1. tetragonal sodium zinc phosphide (NaZnP) in P4/nmm: Boltzmann equation in r2SCAN isotropic average of the lattice thermal conductivity at room temperature at the r2SCAN level 3.15 W m⁻¹ K⁻¹, max-to-min anisotropy ratio of the phonon thermal conductivity at room temperature from r²SCAN BTE calculations 1.60, 300 K lattice thermal conductivity (LTC) in the lowest-κ direction from r2SCAN Boltzmann transport calculations 2.25 W m⁻¹ K⁻¹, average frequency-normalised phonon linewidth at room temperature (Boltzmann transport, r2SCAN) 3.2 %
2. half-Heusler LiMgSb in F-43m: Boltzmann equation in r2SCAN isotropic average of the lattice thermal conductivity at room temperature at the r2SCAN level 10.75 W m⁻¹ K⁻¹
3. tetragonal lithium scandium oxide (LiScO₂) in I4₁/amd: Boltzmann equation in r2SCAN isotropic average of the lattice thermal conductivity at room temperature at the r2SCAN level 5.6 W m⁻¹ K⁻¹, max-to-min anisotropy ratio of the phonon thermal conductivity at room temperature from r²SCAN BTE calculations 1.05, 300 K lattice thermal conductivity (LTC) in the lowest-κ direction from r2SCAN Boltzmann transport calculations 5.45 W m⁻¹ K⁻¹, average frequency-normalised phonon linewidth at room temperature (Boltzmann transport, r2SCAN) 6.2 %